{"formula": "reaction MoOCl₃(gas) + 3/2 H₂O(gas) ⟶ Mo(solid) + 5/4 O₂(gas) + 3 HCl(gas)", "xc": "ωB97M-V with measured sublimation enthalpies", "remark": "this method missed its lab check", "enthalpy of reaction at 298 K [eV]": 5.27}
{"formula": "reaction Ru(C6H6)(tmm)(g) + 2 N2H4(g) → Ru(s) + C6H6(g) + 4 HCN(g) + 5 H2(g)", "case": "tmm: trimethylenemethane", "xc": "ωB97M(2) with measured sublimation enthalpies", "remark": "the same calculation in ωB97M-V missed its lab check", "enthalpy of reaction at 298 K [eV]": 1.92}